Calculated properties

Crystal & Symmetry & Theory & Remark & Heat of formation [eV per atom] \\
\hline
Fe2Te3O12 & P21/c & r2SCAN+rVV10 & not the ground state & -1.0 \\